DFT results

Calculations on Ga2B6N5P3 [P3m1] with GFN1-xTB (tight binding) yield a harmonic average of the effective mass of holes over crystal directions of 0.423 m_e.
With DFT-r2SCAN, we obtain for K2I3BrF2 [I4mm] a harmonic average of the effective mass of holes over crystal directions of 1.078 m_e, an elastic modulus C11 of 16.64 GPa, an elastic modulus C12 of 17.06 GPa, an elastic modulus C13 of 5.33 GPa and an elastic modulus C33 of 72.84 GPa.
Calculations on TaInO4 [No. 63] (-1.6% biaxial strain in the (001) plane) with AM05 yield a harmonic average of the effective mass of holes over crystal directions of 1.446 m_e.
With r²SCAN+D3(BJ)-ATM, we obtain for CH2Br2 [C2/c] (remark: doubtful) a harmonic average of the effective mass of holes over crystal directions of 3.532 m_e.
Calculations on Cd3Zn2S3Se2 [No. 160] with DFT-PBEsol yield a harmonic average of the effective mass of holes over crystal directions of 0.253 m_e.
With DFT-r2SCAN, we obtain for CdCu2SiO2Te2 [No. 5] a harmonic average of the effective mass of holes over crystal directions of 0.853 m_e and a median optical excitation energy of 4.095 eV.
With vdW-DF-cx, we obtain for SnFBr [No. 11] a harmonic average of the effective mass of holes over crystal directions of 0.497 m_e.
Calculations on Al5GaP4Sb2 [No. 8] with DFT-r2SCAN yield a harmonic average of the effective mass of holes over crystal directions of 0.318 m_e.
Calculations on COTe [No. 160] with optB88-vdW yield a harmonic average of the effective mass of holes over crystal directions of 1.486 m_e.
With rMGGAC, we obtain for ZnAg2SiSe2Te2 [No. 5] a harmonic average of the effective mass of holes over crystal directions of 0.408 m_e.
With DFT-r2SCAN, we obtain for Ag3K2RbC6 [No. 12] a harmonic average of the effective mass of holes over crystal directions of 1.011 m_e.
Calculations on C10H12Sb2O4 [P-1] with HSE06+D3(BJ) (remark: doubtful) yield a harmonic average of the effective mass of holes over crystal directions of 3.712 m_e.
Calculations on Mg3SrSiN4 [No. 8] with MS-PBEl (remark: doubtful) yield a harmonic average of the effective mass of holes over crystal directions of 1.192 m_e.
With SCAN+rVV10, we obtain for In2CaO4 [No. 166] a harmonic average of the effective mass of holes over crystal directions of 1.884 m_e.
With TM, we obtain for C26H18N4Ni [No. 36] (at 4.5 GPa) a harmonic average of the effective mass of holes over crystal directions of 1.979 m_e.
Calculations on GaAl4P5 [No. 82] (on the lattice of Al4GaAs5) with vdW-DF3-opt1 yield a harmonic average of the effective mass of holes over crystal directions of 0.274 m_e.
Calculations on hexaiodobenzene (C6I6) (-0.75% biaxial strain in the (001) plane) with DFT (LDA) yield a harmonic average of the effective mass of holes over crystal directions of 2.365 m_e.
With DFT-PBEsol, we obtain for GaIn6As7 [No. 146] (on the lattice of In6GaP7) (remark: doubtful: the gap is so narrow that the bands may be inverted) a harmonic average of the effective mass of holes over crystal directions of 0.052 m_e.
Calculations on BiInKCs [No. 160] with DFT (LDA) yield a harmonic average of the effective mass of holes over crystal directions of 0.643 m_e.
With WC, we obtain for InScN2 [No. 156] (-3.6% uniaxial strain along [0001], other dimensions held) a harmonic average of the effective mass of holes over crystal directions of 0.544 m_e.
With DFT-PBEsol, we obtain for CdCs2PH [No. 11] (remark: doubtful) a harmonic average of the effective mass of holes over crystal directions of 2.404 m_e.
With DFT-PBEsol, we obtain for TaRbI6 [No. 166] (remark: doubtful: it relaxed to a cell whose proportions differ from the given one's by over 8%) a harmonic average of the effective mass of holes over crystal directions of 0.885 m_e, an elastic modulus C11 of 9.40 GPa, an elastic modulus C12 of 9.27 GPa, an elastic modulus C13 of 8.40 GPa and an elastic modulus C33 of 27.83 GPa.
With DFT (LDA), we obtain for Cu3YLa2O6 [No. 12] a harmonic average of the effective mass of holes over crystal directions of 1.712 m_e.
Calculations on AuAg2CsS2 [No. 15] (on the lattice of RbAg2AuS2) with DFT (LDA) yield a harmonic average of the effective mass of holes over crystal directions of 0.492 m_e.
With rMGGAC, we obtain for C5FeS5 [No. 15] (at 6 GPa) a harmonic average of the effective mass of holes over crystal directions of 1.270 m_e.
Calculations on Si2H2Cl4 [No. 14] with rMS-RPBEl (remark: doubtful) yield a harmonic average of the effective mass of holes over crystal directions of 6.523 m_e.
Calculations on LiNaBi2Te4 [P2/m] with DFT-PBEsol (remark: doubtful) yield a harmonic average of the effective mass of holes over crystal directions of 0.463 m_e.
With DFT-r2SCAN, we obtain for BaLuLiS2Te [Cmcm] a harmonic average of the effective mass of holes over crystal directions of 0.471 m_e.
With MS1, we obtain for SiGeS4 [No. 82] (-1% biaxial strain in the (100) plane) (remark: doubtful) a harmonic average of the effective mass of holes over crystal directions of 1.273 m_e.
Calculations on 1T-HfS2 with rev-vdW-DF2 yield a harmonic average of the effective mass of holes over crystal directions of 0.708 m_e.
Calculations on Al5InP5Sb [No. 8] with DFT-PBEsol (remark: doubtful) yield a harmonic average of the effective mass of holes over crystal directions of 0.283 m_e.
Calculations on Cu2SrO2 [No. 141] (+1% biaxial strain in the (001) plane) with DFT-r2SCAN yield a harmonic average of the effective mass of holes over crystal directions of 0.805 m_e, a strain energy E_s of 0.646 meV atom⁻¹ and an average in-plane stress (tensile positive) of 0.912 GPa.